We ran ωB97M-V//ωB97X-D3(BJ) on gaseous SnF4 (name: tin tetrafluoride) and found that its Sn 5s share of the extra electron's orbital in the relaxed anion is 44 %, its F 2p share of the extra electron's orbital in the relaxed anion is 33 %, its Sn 5p share of the extra electron's orbital in the relaxed anion is 17 %, its share of the extra electron's orbital in the relaxed anion that lies outside the free atoms' occupied shells is 5 % and its root-mean-square radius of the extra electron's orbital in the relaxed anion is 1.8 Å.
We ran ωB97M-V//ωB97X-D3(BJ) on gaseous SnF4(SMe2) (name: (dimethyl sulfide)tetrafluorotin) and found that its Sn 5s share of the extra electron's orbital in the relaxed anion is 41 %, its F 2p share of the extra electron's orbital in the relaxed anion is 26 %, its Sn 5p share of the extra electron's orbital in the relaxed anion is 16 %, its S 3p share of the extra electron's orbital in the relaxed anion is 8 %, its share of the extra electron's orbital in the relaxed anion that lies outside the free atoms' occupied shells is 4 % and its root-mean-square radius of the extra electron's orbital in the relaxed anion is 2.0 Å.